{"formula": "H-passivated Si(110) surface with one H bonded to each top-layer Si", "case": "band of the symmetric Si-C stretch of CH3 bonded to Si (one mode per cell) at the reacting site after the step Si-H* + SiMe3(NMe2) → Si-SiMe3* + HNMe2, 1.3 nm² surface cell", "xc": "r2SCAN+rVV10", "remark": "not checked against measurements; the product may have lower forms", "infrared band strength per cell for out-of-plane polarisation [km/mol]": 6.7}